a-Si2N2O with NH2, OH and NH surface densities of 1.7, 3.4 and 3.4 nm⁻², reaction Ru(dmbd)(CO)3 → Ru(dmbd)(CO)2* + CO (Ru(dmbd)(CO)3 = tricarbonyl(2,3-dimethylbutadiene)ruthenium), 1.18 nm² supercell | r2SCAN+rVV10 (remark: one patch of a glass that a learned potential made; the slab has a lower form) | dTS(Ru–O) of the bond formed in the reaction 2.65 Å | dTS(Ru–C) of the bond cleaved in the reaction 2.49 Å | lower limit of the transition-state imaginary frequency 86 cm⁻¹ | zero-point correction to the TS energy referenced to the separated reactants -0.03 eV
amorphous TiO2 with 4.1 OH per nm², carrying the product of Ru(acac)2(CO)2 → Ru(acac)2(CO)* + CO, reaction Ru(acac)2(CO)* + H2 → RuH(acac)(CO)* + Hacac, 1.46 nm² supercell | r2SCAN+rVV10 (remark: one patch of a glass that a learned potential made) | ruthenium–oxygen distance in the transition state for the longer of the two such bonds broken in the reaction 3.03 Å | lower limit of the transition-state imaginary frequency 431 cm⁻¹ | zero-point correction to the TS energy referenced to the separated reactants 0.13 eV
hydroxylated m-HfO2(-111) (2.3 terminal OH/nm², 2.3 bridging OH/nm²), reaction Ru(tmm)(CO)3 → Ru(tmm)(CO)2* + CO (Ru(tmm)(CO)3 = tricarbonyl(trimethylenemethane)ruthenium), 1.31 nm² supercell | r2SCAN+rVV10 | dTS(Ru–O) of the bond formed in the reaction 2.74 Å | dTS(Ru–C) of the bond cleaved in the reaction 2.56 Å | lower limit of the transition-state imaginary frequency 115 cm⁻¹